Computed values

* Ti2WNi (Fm-3m), neutral Ti vacancy, 32-atom cell: DFT-r2SCAN density of states within about 0.4 eV of the Fermi level 0.801 states/eV per atom
* L12 TiPt₃, point defect Zn_{Ti}, 1 in 8: optB86b-vdW (remark: doubtful) density of states within about 0.4 eV of the Fermi level 0.480 states/eV per atom
* Au3 Ga4 La2 Mg1 (P-4m2): DFT-r2SCAN density of states within about 0.4 eV of the Fermi level 0.473 states/eV per atom
* Sc5Ir6Sn (C2/m), Ti substituting for Sc (site 2 of 3), 1 in 10: AM05 density of states within about 0.4 eV of the Fermi level 0.337 states/eV per atom
* HfIr2In (I4/mmm), neutral Ir-on-Hf antisite, 32-atom cell: MS-PBEl density of states within about 0.4 eV of the Fermi level 0.288 states/eV per atom
* C3 Mo2 Zr2 (R3m), neutral point defect Vac_{Zr} (6-fold site), 28-atom cell: r2SCAN+D3(BJ)-ATM density of states within about 0.4 eV of the Fermi level 0.480 states/eV per atom
* Hf1 N3 Y2 (P-3m1): DFT-PBEsol density of states within about 0.4 eV of the Fermi level 0.182 states/eV per atom
* Au1 Zn1 Zr2 (P4/mmm): r2SCAN+SOC density of states within about 0.4 eV of the Fermi level 0.903 states/eV per atom
* La2Zn3AlGe4 (P-4m2): MVS (remark: doubtful) density of states within about 0.4 eV of the Fermi level 0.286 states/eV per atom
* ordered In₀.₇₅Ga₀.₂₅P (Pm-3m): TPSS density of states within about 0.4 eV of the Fermi level 0.455 states/eV per atom
* Cu6 Pt1 Zn1 (P4/mmm), neutral point defect Vac_{Cu} (site 1 of 2), 32-atom cell: DFT-r2SCAN density of states within about 0.4 eV of the Fermi level 0.276 states/eV per atom
* In3 La12 Mg1 (P4/mmm): DFT-r2SCAN density of states within about 0.4 eV of the Fermi level 1.241 states/eV per atom